AlP₂Zn₃ (C2/m) / PBEsol / E_f: 0.1 eV per atom
CdIn₄O₈Zn (R3m) / HSE06 / E_f: -1.5 eV per atom